First-principles data

crystal; symmetry; method; plasma frequency [eV]; rms Fermi velocity [×10⁵ m/s]; resistivity times mean free path [×10⁻¹⁶ Ω m²]; lowest plasma frequency [eV]; highest plasma frequency [eV]; resistivity times mean free path along best axis [×10⁻¹⁶ Ω m²]
La3AgGa; Cmcm; r²SCAN; 2.72; 3.10; 22.8; 1.70; 3.16; 17.6
MgTaPd2; P4/mmm; r²SCAN; 5.78; 6.53; 10.1; 5.64; 5.85; 9.31